Calculated properties

bilayer CuC₂S₂O₆F₆ was studied in r²SCAN+rVV10 (remark: this method failed a lab check: normal stiffness), where its normal stiffness equals 50.2 GPa/nm.
the VB₂(101̄1)/Ni₃Si(110) interface was studied in r²SCAN+rVV10, where its work of separation equals 4.00 J/m², its shortest distance across equals 1.89 Å and its contact potential equals 0.27 eV.
Within r²SCAN, crystalline Ti3HfC4 on amorphous ZrO2 (remark: a learned potential made the glass; this method failed its lab check) is found to have an effective work function of 4.573 eV.
Within r²SCAN+rVV10, R-3c Ga2O3(0001) on Im-3m Mo(111) (remark: carriers leaked into the film; this method missed its lab check) is found to have an electronic permittivity of the film along the normal of 3.97.